Calculated properties

Within r²SCAN+rVV10//rev-vdW-DF2, the reaction Rh(acac)(cod)* + O* → Rh(acac)* + cyclo[CH(O)CH2CH2CHCHCH2CH2CH]* on Rh(211) (acac: acetylacetonate, cod: 1,5-cyclooctadiene) (remark: the same calculation in rev-vdW-DF2 missed its lab check; the barrier may be far too high, as the path may not begin at the reactant's lowest pose; only an estimate, as no saddle converged; the slab's lower magnetic state isn't used) is found to have an E_a relative to separately adsorbed reactants of 2.12 eV. Within rev-vdW-DF2, the reaction Ir(hfac)(CO)2* + O* → Ir(hfac)(CO)* + CO2* on Ir(211) (hfac: hexafluoroacetylacetonate) (remark: this method missed its lab check; only an estimate, as no saddle converged) is found to have an E_a relative to separately adsorbed reactants of 1.86 eV. the step Zr(C₂H₅)Cl₃* + H* -> ZrCl₃* + C₂H₆* over Al-terminated D0₂₃ ZrAl₃(110) was studied in RPBE//rev-vdW-DF2 (remark: the saddle is only one stage's, and another may be higher; DFT didn't follow the whole path), where its E_a relative to separately adsorbed reactants equals 0.59 eV. the reaction Mo(CH2CHCH2)Cp(CO)2* + O* → Mo(cyclo[CCHCHCHCH])(CH2CHCH2)(CO)2* + OH* on Mo(111) was studied in optB88-vdW//rev-vdW-DF2 (remark: the same calculation in rev-vdW-DF2 missed its lab check), where its E_a relative to separately adsorbed reactants equals 0.77 eV. Within optB88-vdW//rev-vdW-DF2, the reaction TiCl* + H* → Ti* + HCl* on Si/Ti-terminated Ti5Si3(0001) (remark: the same calculation in rev-vdW-DF2 missed its lab check; the program warned about an electronic state; the path's real top is probably higher; probably too high; only an estimate, as no saddle converged) is found to have an E_a relative to separately adsorbed reactants of 3.45 eV. Within rev-vdW-DF2, the reaction Ru(cymene)(chd)* + O* → Ru(chd)* + cyclo[C(CH(CH3)2)CH(O)CHC(CH3)CHCH]* on Ru(0001) precovered with 5.0 O per nm² (1.59 nm² cell, chd: 1,3-cyclohexadiene, cymene: p-cymene) (remark: this method missed its lab check on clean surfaces' barriers; only an estimate, as no saddle converged) is found to have an E_a relative to separately adsorbed reactants of 1.67 eV. the reaction TiI4* + H* → TiI3* + HI* on Al-terminated γ-TiAl(110) precovered with 8.8 H per nm² (1.37 nm² cell) was studied in r²SCAN+rVV10//rev-vdW-DF2 (remark: the same calculation in rev-vdW-DF2 missed its lab check on clean surfaces' barriers; the energy of spin polarization is rev-vdW-DF2's; the barrier may be too high, as the path starts above the reactants' lowest state; the layer rearranges into a higher form than its reference, and a lower one may exist; the path's real top is probably higher; only an estimate, as no saddle converged; the slab's lower magnetic state isn't used), where its E_a relative to separately adsorbed reactants equals 2.89 eV. Within RPBE//rev-vdW-DF2, the reaction Ti(CH3)2Cp2* + H* → Ti(CH3)Cp2* + CH4* on Si-terminated C54-TiSi2(111) precovered with 13.2 H per nm² (1.82 nm² cell) (remark: the surface itself rearranges; the layer rearranges into a lower form than its reference; the layer has a lower arrangement that the search missed; the search may have missed a lower arrangement of the layer; may include a further rebuilding of the surface; only an estimate, as no saddle converged) is found to have an E_a relative to separately adsorbed reactants of 1.11 eV. the surface step ZrCl₄* + SiI₃* → ZrCl₃* + SiClI₃* at the Si-terminated (021) surface of ZrSi₂ (axes c < a < b) was studied in RPBE//rev-vdW-DF2 (remark: close to its periodic image, so may depend on the cell's size; only an estimate, as no saddle converged; further bonds break past the saddle), where its E_a relative to separately adsorbed reactants equals 1.00 eV. acac_ad + H₂O₂_ad → Hacac_ad + OOH_ad on the (111) surface of Ni (Hacac: acetylacetone (enol), acac: acetylacetonate) was studied in optB88-vdW//rev-vdW-DF2 (remark: the same calculation in rev-vdW-DF2 missed its lab check; only an estimate, as no saddle converged; a reactant or product has no intact minimum), where its E_a relative to separately adsorbed reactants equals 0.28 eV. the reaction HI* + O* → OH* + I* on Al/Cu-terminated θ-CuAl2(101) was studied in rev-vdW-DF2 (remark: this method missed its lab check), where its E_a relative to separately adsorbed reactants equals 0.10 eV. the Langmuir–Hinshelwood step MoO₂Cl₂* + Si* → MoO₂Cl* + SiCl* on Si-precovered (8.9 Si per nm²), Si-terminated Mo₃Si(110) (supercell area of 1.35 nm²) was studied in optB88-vdW//rev-vdW-DF2 (remark: the same calculation in rev-vdW-DF2 missed its lab check on clean surfaces' barriers; an adsorbed state may be short-lived; the surface itself rearranges; the layer rearranges into a higher form than its reference, and a lower one may exist; a lower path, on which other bonds change too, may exist; further bonds break past the saddle), where its E_a relative to separately adsorbed reactants equals 0.84 eV. the elementary step NiCl₂(ads) + H(ads) → NiCl(ads) + HCl(ads) on Si-terminated NiSi₂(111) at a precoverage of 7.8 H nm⁻² (supercell area of 1.15 nm²) was studied in rev-vdW-DF2 (remark: this method missed its lab check on clean surfaces' barriers; the layer rearranges into a higher form than its reference, and a lower one may exist; it may split as it lands), where its E_a relative to separately adsorbed reactants equals 1.05 eV. *Pt(CH₂CHCH₂) + *O → *Pt(CH₂CCH₂) + *OH on Pt(111) was studied in RPBE//rev-vdW-DF2, where its E_a relative to separately adsorbed reactants equals 1.62 eV. Within optB88-vdW//rev-vdW-DF2, the elementary step Al(CH₃)₂Cl* + RuCl₂(CO)₃* → Al(CH₃)₂Cl₂* + RuCl(CO)₃* on Al/Ru-terminated RuAl(110) (remark: the same calculation in rev-vdW-DF2 missed its lab check; a lower minimum lies just before the saddle; only an estimate, as no saddle converged; further bonds break past the saddle; the top lies below the separated reactants or products) is found to have an E_a relative to separately adsorbed reactants of -0.04 eV. Within optB88-vdW//rev-vdW-DF2, the reaction Hf(CH3O)(MeCp)2(CH3)(NH2)* + H* → Hf(CH3O)(MeCp)2(NH2)* + CH4* on Hf/N-terminated HfN(100) (remark: the same calculation in rev-vdW-DF2 missed its lab check; a lower path, on which other bonds change too, may exist; further bonds break past the saddle) is found to have an E_a relative to separately adsorbed reactants of 2.03 eV. the elementary step CoH(PF₃)₄(ads) + H(ads) → Co(PF₃)₄(ads) + H₂(ads) on Si-terminated CoSi₂(111) at a precoverage of 8.1 H nm⁻² (supercell area of 1.49 nm²) was studied in r²SCAN+rVV10//rev-vdW-DF2 (remark: the same calculation in rev-vdW-DF2 missed its lab check on clean surfaces' barriers; the layer has a lower arrangement that the search missed; further bonds break past the saddle), where its E_a relative to separately adsorbed reactants equals 1.45 eV. the reaction Ta((CH3)3CN)(N(CH3)2)3(NH2)* + H* → Ta((CH3)3CN)(N(CH3)2)2(NH2)* + HN(CH3)2* on N-terminated ε-TaN(10-11) was studied in r²SCAN+rVV10//rev-vdW-DF2 (remark: the same calculation in rev-vdW-DF2 missed its lab check; only an estimate, as no saddle converged; further bonds break past the saddle), where its E_a relative to separately adsorbed reactants equals 2.06 eV. Within rev-vdW-DF2, the reaction Si3H8* + Cl* → SiH3SiH2SiH2* + HCl* on Si-terminated IrSi(011) (axes b < a < c) precovered with 7.6 Cl per nm² (1.57 nm² cell) (remark: this method missed its lab check on clean surfaces' barriers; the layer rearranges into a higher form than its reference, and a lower one may exist) is found to have an E_a relative to separately adsorbed reactants of 1.42 eV. Ni(TMEDA)Cl₂* + Al(CH₃)₂Cl* → Ni(TMEDA)Cl* + Al(CH₃)₂Cl₂* on Al-terminated NiAl(100) (tmeda: tetramethylethylenediamine) was studied in rev-vdW-DF2 (remark: this method missed its lab check; the barrier may be far too high, as the path may not begin at the reactant's lowest pose), where its E_a relative to separately adsorbed reactants equals 1.42 eV. Within optB88-vdW//rev-vdW-DF2, the reaction Ni(Cp)* + H* → Ni* + CpH* on Al-terminated Ni2Al3(10-11) (remark: the same calculation in rev-vdW-DF2 missed its lab check; the saddle is only one stage's, and another may be higher; DFT didn't follow the whole path) is found to have an E_a relative to separately adsorbed reactants of 2.20 eV. the reaction H2* + I* → HI* + H* on Al-terminated Al3Ta(110) precovered with 6.5 I per nm² (1.4 nm² cell) was studied in optB88-vdW//rev-vdW-DF2 (remark: the same calculation in rev-vdW-DF2 missed its lab check on clean surfaces' barriers; the layer rearranges into a higher form than its reference, and a lower one may exist; an adsorbed state may be short-lived; the layer has a lower arrangement that the search missed; only an estimate, as no saddle converged), where its E_a relative to separately adsorbed reactants equals 1.15 eV.